We ran r2SCAN+U on the (10-14) surface of NiPtF6 (space group R-3) (ending in half a plane of F over half a plane of F and NiPtF2, from the bulk band edges) and found that its CBM depth below vacuum is 6.43 eV.